DFT results

CH3CH2CH2CH2 adsorbed on Si-terminated CoSi2(111) / rev-vdW-DF2 / nearest-neighbour C_ads–Si_surf distance: 1.92 Å / d(C–C) in the adsorbate: 1.53 Å
cyclo[CCHCHCHCHCH] adsorbed on Si-terminated C54-TiSi2(111) precovered with 18.4 Si per nm², A = 1.36 nm² / rev-vdW-DF2 (remark: the surface itself rearranges; the layer rearranges into a lower form than its reference; an adsorbed state may be short-lived; the layer is metastable) / nearest-neighbour C_ads–Si_surf distance: 1.88 Å / maximum C-C bond length within the adsorbate: 1.41 Å
CH3C(O)CHC(CH2)O* on NiSi(010) (Ni/Si termination, cell with b < a < c) / rev-vdW-DF2 / nearest-neighbour C_ads–Si_surf distance: 2.00 Å / nearest-neighbour O_ads–Si_surf distance: 1.71 Å / nearest-neighbour C_ads–Ni_surf distance: 2.18 Å / maximum C-C bond length within the adsorbate: 1.50 Å / maximum C–O bond distance in the adsorbate: 1.40 Å
CHCC adsorbed on Si-terminated NiSi2(111) / rev-vdW-DF2 / nearest-neighbour C_ads–Si_surf distance: 1.88 Å / nearest-neighbour C_ads–Ni_surf distance: 2.10 Å / maximum C-C bond length within the adsorbate: 1.34 Å / C–H bond length in the adsorbate: 1.09 Å